bimolecular gas-phase exchange SiF4 + SiH3N(CH3)2 → SiF3N(CH3)2 + SiH3F by CCSD(T)//ωB97X-D3(BJ) (remark: not checked against measurements) => enthalpy barrier at 298 K with respect to the free reactants on the singlet potential energy surface 45.1 kJ mol⁻¹
a-SiO2 with an OH site density of 4.1 sites/nm², reaction [C2F3O2]* + Ru(EtCp)2 → EtCp* + [C2F3O2]Ru(EtCp) (Ru(EtCp)2 = bis(ethylcyclopentadienyl)ruthenium) at a full inhibitor layer of CF3COOH (bound by CF3COOH + OH* → C2O2F3* + H2O; 3.4 per nm²), slab cell with a surface area of 1.45 nm² by r2SCAN+rVV10 (remark: not checked against measurements; crowded by its periodic images; from a constrained structure, not a true saddle; one patch of a glass that a learned potential made; the slab has a lower form) => Ea from the adsorbed state 3.28 eV
surface reaction CH3CHC(O)CCHCHC* + O* ⟶ CH3CC(O)CCHCHC* + OH* on the Ir(111) slab by harmonic transition-state theory on rev-vdW-DF2 (remark: this method missed its lab check on barriers) => lg(kf/s⁻¹) at 200 °C, site-normalised, unit coverages 1.3, lg(kf/s⁻¹) at 300 °C, site-normalised, unit coverages 3.4, lg(kf/s⁻¹) at 400 °C, site-normalised, unit coverages 4.9, log10 of the reverse rate constant in s⁻¹ at 300 °C, per site at unit coverages 4.2
the gas-phase dissociative electron attachment e⁻ + GaH(NH2)2 → Ga(NH2)2 + H⁻ by r2SCAN-D4//ωB97X-D3(BJ) (remark: not checked against measurements) => 0 K thermochemical limit for the reaction 2.74 eV
an adatom of Cl on free-standing monolayer 1T-HfS2 by HSE06 (remark: such sites, shapes and spins missed their lab check) => vertical height of Cl above the outermost atomic layer of the monolayer, charge state 0 2.32 Å, Cl Bader charge, charge state 0 -0.29 e, net spin magnetic moment (q = -1) 0.0 Bohr magnetons, shortest Cl–Hf bond length, charge state -1 2.43 Å, vertical height of Cl above the outermost atomic layer of the monolayer, charge state -1 1.81 Å, Cl Bader charge, charge state -1 -0.63 e
one Bi atom on free-standing graphene with a divacancy by rev-vdW-DF2 on r2SCAN+rVV10 geometries (remark: the same calculation in r2SCAN+rVV10 missed its lab check) => E_ads at the most favorable site, referenced to the isolated atom, positive for binding 2.95 eV, ΔETS for atom permeation, referenced to the gas-phase atom -0.40 eV, energy relative to an adatom on the pristine sheet at its deepest site -2.77 eV, ETS for penetration vs. adatom on the pristine sheet -0.21 eV
an isolated pair of neutral Sr and Au atoms, lowest electronic state found, head-on collision, by centre-of-mass energy by scalar-relativistic ωB97M-V (remark: not checked against measurements) => closest-approach distance at 1000 eV 0.718 Å, closest-approach distance at 3000 eV 0.524 Å
c-Si, C–Co complex (C_Si–Co_i), charge 0, C2v symmetry, local vibrational mode: the 3rd highest of 3 found about its light atoms by RPBE at r2SCAN's lattice (remark: further local modes may be missing) => harmonic mode frequency ω (64-site supercell, Brillouin zone sampled at one point) 591 cm⁻¹
amorphous InGaZnO4, O atom (bonded to 3 In and 1 Zn; 2.82 Å from the defect) at an O vacancy holding one H (charge -1; as H on metal; the missing O was bonded to 1 In and 2 Zn; nearest metals Zn at 1.9 Å, In at 2.2 Å, Zn at 2.4 Å, Ga at 3.0 Å and Zn at 3.5 Å) by HSE06 on r2SCAN geometries (remark: such values missed their lab check; a learned potential made the glass; metals trap two of the electrons, and in HSE06 such forms are almost never as stable as charge +1) => ¹⁷O QCC (C_Q) 3.39 MHz
K adatom on a free-standing 1T-TiS2 monolayer containing a single top-layer S vacancy by rev-vdW-DF2 on r2SCAN+rVV10 geometries (remark: the same calculation in r2SCAN+rVV10 missed its lab check) => E_ads at the most favorable site, referenced to the isolated atom, positive for binding 3.08 eV, ΔETS for atom permeation, referenced to the gas-phase atom 1.30 eV, energy relative to an adatom on the pristine sheet at its deepest site 0.12 eV, ETS for penetration vs. adatom on the pristine sheet 4.50 eV
a free-standing (-111) film of 6 cation layers cut from monoclinic (P21/c) HfO2, bare, doped with 2 N for O and 1 O vacancy per 44 Å² cell, dopants in the second cation layer by r2SCAN+rVV10 (remark: not checked against measurements) => nitrogen incorporation energy with uptake of NH3 and release of H2O 3.242 eV per N, change in the vacuum level difference across the slab relative to the undoped slab (surface closer to the dopants minus surface farther away) 0.33 eV
the gas-phase ion-pair formation e⁻ + BEtCl → BEt⁺ (rearranged) + Cl⁻ + e⁻ by B2GP-PLYP-D3(BJ)//ωB97X-D3(BJ) (remark: not checked against measurements) => 0 K thermochemical limit for the reaction 9.06 eV
gas-phase reaction PbH2 → PbH + H by ωB97M(2)//PBE0-D3(BJ) (remark: spin-orbit coupling is treated only roughly) => BDE at 298 K 208.1 kJ mol⁻¹
zincite (OZn), N interstitial defect (N_i), spin state with total moment 0 μB for defect charge +3 and 1 μB for defect charge +2 by DD-r2SCAN + one-dimensional multiphonon theory with HSE06 coupling (remark: the same atoms are lower as another defect; one charge is never the lowest (negative U); the repulsion is overstated; such values missed their lab check badly, and real capture can be far faster) => σp (direct multiphonon, 300 K, q = +2) 6.5e-21 cm²
gas-phase reaction e + SiFBrI2 → SiFBrI + I⁺ + 2e by PBE0-D3(BJ)//ωB97X-D3(BJ) (remark: not checked against measurements) => 0 K thermochemical limit for the reaction 13.37 eV
CH2N(a) → CH2(a) + N(a) on the Cu(111) facet by rev-vdW-DF2 (remark: this method missed its lab check) => activation energy from the adsorbed reactant 2.31 eV